DFT results

compound & case & method & remark & result \\
\hline
amorphous indium gallium oxide with an atomic In:Ga ratio of 2:1 & O atom (bonded to 2 In and 1 Ga; 3.31 Å from the defect) at interstitial H (charge -1; as H on metal; nearest metals In at 1.9 Å, In at 2.0 Å, In at 2.3 Å, Ga at 3.2 Å and In at 3.3 Å) & r2SCAN & such values missed their lab check; a learned potential made the glass; usually not the lowest form at this charge & C_Q(¹⁷O) 4.31 MHz; η (EFG) 0.76 \\
amorphous indium zinc oxide with an atomic In:Zn ratio of 1:5 & O atom (bonded to 4 Zn; 2.69 Å from the defect) at interstitial H (charge -1; as H on metal; nearest metals Zn at 1.6 Å, Zn at 1.9 Å, Zn at 2.1 Å, Zn at 3.0 Å and Zn at 3.1 Å) & LAK on r²SCAN geometries & such values missed their lab check; a learned potential made the glass; usually not the lowest form at this charge & C_Q(¹⁷O) 2.22 MHz \\
amorphous indium gallium oxide with an atomic In:Ga ratio of 1:2 & O atom (bonded to 3 Ga; 3.51 Å from the defect) at an O vacancy holding one H (charge +1; as H on metal; the missing O was bonded to 1 In and 2 Ga; nearest metals Ga at 1.7 Å, In at 2.2 Å, Ga at 2.4 Å, In at 3.2 Å and Ga at 3.6 Å) & LAK on r²SCAN geometries & such values missed their lab check; a learned potential made the glass & C_Q(¹⁷O) 5.36 MHz \\
amorphous In-Ga oxide (In:Ga = 1:5) & O atom (bonded to 1 In and 2 Ga; 3.05 Å from the defect) at an O vacancy (charge +2; the missing O was bonded to 1 In and 2 Ga; nearest metals Ga at 2.1 Å, Ga at 2.3 Å, In at 2.4 Å, Ga at 3.1 Å and Ga at 3.2 Å) & HSE06 on r²SCAN geometries & such values missed their lab check; a learned potential made the glass; includes a lasting rearrangement of the glass & C_Q(¹⁷O) 5.27 MHz \\
amorphous In-Ga-Zn oxide (In:Ga:Zn = 2:3:1) & O atom (bonded to 2 In and 1 Ga; 2.49 Å from the defect) at an O vacancy (charge +2; the missing O was bonded to 1 In, 2 Ga and 1 Zn; nearest metals Zn at 2.2 Å, Ga at 2.3 Å, Ga at 2.3 Å, In at 2.5 Å and Ga at 3.3 Å) & r2SCAN & such values missed their lab check; a learned potential made the glass; includes a lasting rearrangement of the glass & C_Q(¹⁷O) 4.72 MHz; η (EFG) 0.31 \\
amorphous In-Zn oxide (In:Zn = 1:3) & O atom (bonded to 3 In and 1 Zn; 2.89 Å from the defect) at an O vacancy (charge +2; the missing O was bonded to 2 In and 2 Zn; nearest metals Zn at 2.3 Å, Zn at 2.4 Å, In at 2.5 Å, In at 2.6 Å and Zn at 2.9 Å) & r2SCAN & such values missed their lab check; a learned potential made the glass & C_Q(¹⁷O) 3.27 MHz; η (EFG) 0.18 \\
a-In–Ga–Zn–O with cation ratio In:Ga:Zn = 1:1:2 & O atom (bonded to 4 Zn; 3.94 Å from the defect) at interstitial H (charge +1; as a hydroxyl; nearest metals Zn at 2.4 Å, In at 2.6 Å, In at 2.7 Å, Zn at 2.9 Å and Zn at 3.0 Å) & HSE06 on r²SCAN geometries & such values missed their lab check; a learned potential made the glass & C_Q(¹⁷O) 3.41 MHz \\
a-In–Ga–Zn–O with cation ratio In:Ga:Zn = 3:1:1 & O atom (bonded to 3 In and 1 Ga; 3.66 Å from the defect) (the lower in coupling of 2 such) at an O vacancy (charge +2; the missing O was bonded to 4 In; nearest metals In at 2.2 Å, In at 2.6 Å, In at 2.7 Å, In at 3.1 Å and In at 3.6 Å) & LAK on r²SCAN geometries & such values missed their lab check; a learned potential made the glass & C_Q(¹⁷O) -2.30 MHz \\